r2SCAN+rVV10 with HSE06 band edges gives Pm-3m BaSnO3(110) on Cmcm BaCu4S3(011) a valence-band edge of BaSnO3 above that of BaCu4S3 of -2.60 eV and a conduction-band edge of BaSnO3 above that of BaCu4S3 of -0.886 eV.
r2SCAN+rVV10 gives P-6m2 WC(10-10) on I-42m Cu2CdSiTe4(001) a shortest nearest-neighbour distance across the interface of 2.09 Å and an interface dipole potential step ΔV of 0.809 eV.
an estimate of the branch point (r2SCAN+rVV10) predicts that tetragonal ordered CdTe0.5Se0.5 in P-4m2 has a branch-point energy E_BP above the valence-band edge of 1.01 eV.
r2SCAN+rVV10 with HSE06 band edges gives P21/m Zn3Mo2O9(001) on Pnma YF3(101) a valence-band edge of Zn3Mo2O9 above that of YF3 of 2.77 eV and a conduction-band edge of Zn3Mo2O9 above that of YF3 of -3.14 eV.
r2SCAN+rVV10 gives Pnma Ba3GeO(010) on F-43m BN(110) an ideal work of separation of 1.12 J/m2, a shortest nearest-neighbour distance across the interface of 1.41 Å and an interface dipole potential step ΔV of -2.34 eV.
r2SCAN+rVV10 gives Fm-3m Xe(100) on Pm-3m Ca3BiN(100) an ideal work of separation of 0.133 J/m2, a shortest nearest-neighbour distance across the interface of 3.51 Å and an interface dipole potential step ΔV of -0.469 eV.
r2SCAN+rVV10 with HSE06 band edges gives CuInS2(101) [I-42d] with a MnO2(110) [P42/mnm] overlayer a valence-band edge of MnO2 above that of CuInS2 of -0.870 eV and a conduction-band edge of MnO2 above that of CuInS2 of -0.284 eV.
r2SCAN+rVV10 predicts that ScPt(111) [Pm-3m] grown on AlInN2(100) [Pmc21] [wurtzite (11-20)], fit 2 (remark: this method failed a lab check: work of separation) has an ideal work of separation of 3.14 J/m2.